Computed values

At the PBEsol level, Si: the Si(001) surface with 2 Cl and 1 O added, structure 172831 shows a total energy change from the initial state of -0.17 eV.